Simulation summary

## Zn2SnO4 (P4122) doped with Hf on 6.25% of the Sn sites (7.7×10²⁰ cm⁻³), regularly spaced neutral dopants, constrained to the pristine r2SCAN cell, no SO coupling
LAK on r²SCAN geometries results
remark: not checked against measurements
electron–dopant scattering potential (rms matrix element × cell volume) for states 0.63 Å⁻¹ apart and 1.11 eV from the band edge: 49 eV Å³

## amorphous Ga-Zn mixed oxide with a molar Ga-to-Zn ratio of 1:2, O atom (bonded to 3 Zn; 2.52 Å from the defect) at interstitial H (charge -1; as H on metal; nearest metals Ga at 1.6 Å, Zn at 1.7 Å, Zn at 2.8 Å, Ga at 3.1 Å and Zn at 3.4 Å)
r²SCAN results
remark: not checked against measurements; a learned potential made the glass; usually not the lowest form at this charge; includes a lasting rearrangement of the glass; without the cell's charged background, about 0.2 eV higher per unit of positive charge; with the core hole its sign may differ
O 1s binding energy shift in the initial-state approximation, relative to the O mean in the pristine film: -1.02 eV
initial-state O 1s core-level binding energy shift relative to the same atom in the defect-free structure: -0.42 eV

## hydroxylated (010) surface of β-Ga2O3 with terminal and bridging OH densities of 5.8 and 5.8 nm⁻², respectively, reaction O-H* + Sn(OMe)4 → O-Sn(OMe)3* + MeOH (first ligand exchange), 1.37 nm² supercell
HSE06-D3(BJ)//r²SCAN+rVV10 results
remark: r2SCAN+rVV10 missed its lab check on barriers; a higher saddle may lie on the way; other bonds change too; the path ends above the lowest product, and the step's own rise may be far lower
overall kinetic barrier for reaction and desorption (largest cumulative climb between any state and a later one): 2.77 eV

## hydroxylated (1-102) face of α-Al2O3 with 4.1 singly coordinated and 4.1 multiply coordinated OH groups per nm², those unreacted O-H bonds that were held in place (2 per cell) around the step O-H* + HfCl4 → O-HfCl3* + HCl, 1.2 nm² surface cell
finite-field PBEsol results
remark: not checked against measurements; the product may have lower forms; each bond is taken as a local mode
total stretching-mode intensity IIR after the reaction step (surface-normal field): 154 km/mol

## dissociation of adsorbed Si2H6 into adsorbed SiH3SiH2 and H on F-precovered Ru(0001) (11.8 F atoms per nm²), supercell area of 1.02 nm²
harmonic transition-state theory on r²SCAN+rVV10//rev-vdW-DF2 results
remark: the same calculation in rev-vdW-DF2 missed its lab check on clean surfaces' barriers; an adsorbed state may be short-lived; the barrier may be too high, as the path starts above the reactants' lowest state; an earlier saddle may be higher
log10 of the reverse rate constant in s⁻¹ at 300 °C, per site at unit coverages: 7.5

## Si(100)-(2×1) with the dangling bond of each dimer atom saturated by H, band of the Si-Cl stretch of Cl bonded to Si (one mode per cell) at the reacting site after the step Si-H* + HfCl4 → Si-Cl* + HfHCl3, 1.2 nm² surface cell
r²SCAN+rVV10 results
remark: not checked against measurements; the product may have lower forms
infrared intensity per cell for polarization perpendicular to the surface: 26 km/mol

## the transition state of the gas-phase protolysis Ga(C2H5)2(CH3O) + CH3OH → Ga(C2H5)(CH3O)2 + C2H6, singlet path
ωB97X-D3(BJ) results
imaginary frequency ν‡ (absolute value): 1400 cm⁻¹
d(Ga–H) of the additional bond between the reactants: 1.85 angstrom
Mayer bond order of the additional Ga–H bond between the two reactants: 0.13
Hirshfeld fragment charge (first reactant): 0.04 e

## CH2CCH adsorbed on Ni/Si-terminated NiSi(111) precovered with 13.0 O per nm², 1.16 nm² cell
rev-vdW-DF2 results
remark: the surface itself rearranges; the layer rearranges into a lower form than its reference; an adsorbed state may be short-lived; the layer has a lower arrangement that the search missed; may include a further rebuilding of the surface
Bader net charge Q_ads: -1.96 e
work function change upon adsorption, ΔΦ: -0.24 eV
largest harmonic frequency of the adsorbed species: 2976 cm⁻¹

## wurtzite zinc monoxide (P63mc, hexagonal), Mg-Li pair (Mg_Zn–Li_i), charge +1, Cs symmetry, local vibrational mode: the highest of 5
RPBE at r²SCAN's lattice results
remark: its lab check passed, but had no case like this; may lie within the host's longitudinal optical band
harmonic wavenumber: 583 cm⁻¹

## a shorted capacitor of polar (Pca21) Hf0.5Zr0.5O2 (001) between Ta-ended TaN(111) electrodes, 8 cation planes thick, ordered alloy, rock-salt TaN strained to fit the film, abrupt single-domain model, polarization counted from cubic fluorite, with 1/2 N added for each outermost cation at its top interface, polarized toward the top interface
LDA on r²SCAN+rVV10 geometries results
remark: not checked against measurements; an electrode reconstructed; the film became distorted at an interface; an electrode reconstructed in the reference capacitor
n-type Schottky barrier shift at the top interface with respect to the stoichiometric case: -0.84 eV

## Cl adatom on single-layer 1T-ZrS2
GGA-PBEsol results
remark: the same calculation in r2SCAN+rVV10 missed its lab check on barriers
Ed (hopping, easiest direction): 0.406 eV

## amorphous In-Zn mixed oxide with a molar In-to-Zn ratio of 1:3, In atom (bonded to 5 O; 2.83 Å from the defect) at interstitial H (charge +1; as a hydroxyl; nearest metals Zn at 2.3 Å, In at 2.5 Å, In at 2.5 Å, In at 2.7 Å and In at 2.8 Å)
HSE06 on r²SCAN geometries results
remark: such values missed their lab check, which had only other elements; a learned potential made the glass
¹¹⁵In C_Q: 72 MHz

## the reactant complex of the gas-phase protolysis HfCl4 + CH3CH2OH → Hf(CH3CH2O)Cl3 + HCl, singlet
ωB97X-D3(BJ) results
entropy relative to the separated reactants at 298 K and 1 bar: -146.0 J/(mol K)
Hirshfeld fragment charge (first reactant): -0.25 e

## an O vacancy with added H near the interface of amorphous Al2O3 on SnO(001), 1.1 Å into the amorphous Al2O3 from interface 1
r²SCAN+rVV10 results
remark: one site in one model; one charge is only metastable; the same calculation in HSE06 missed its lab check
E(0/-1) − EV, with EV of SnO: 0.42 eV

## PSG with a 1:8 P:Si atomic ratio (modeled as Si32P4O74), reaction P=O + H2 → P(H)-OH of one molecule with one P=O bond, at one 1.45 Å bond picked as typical, with the attacked P bonded to O at 1.45, O at 1.57, O at 1.57 and O at 1.58 Å, and the double bond's O to 1 P, in the product
r²SCAN+rVV10 results
remark: the glass is a bond-switching model
distance between the attacked P and the O of the double bond: 1.62 angstrom
d(P–H) between the attacked atom and the attacking atom from the molecule: 1.41 angstrom
interatomic distance between the reacting molecule's attacking H and the migrating H: 2.04 angstrom
double-bond-O to transferred-H distance: 0.97 angstrom

## α-cristobalite SiO2(101) with 4.9 single silanols per nm², band of the O-H stretch of OH bonded to Si (one mode per cell) at the reacting site before the step O-SiMe3* + Si2Cl6 → O-Si(SiCl3)Cl2* + SiMe3Cl (earlier: SiMe3(NMe2) binds at O-H and loses NMe2 as HNMe2; SiCl3 = trichlorosilyl), 1.6 nm² cell
r²SCAN+rVV10 results
average bond length for the stretching mode: 0.963 angstrom
Cartesian force constant of the bonded pair projected onto the bond axis: 48.9 eV/Å²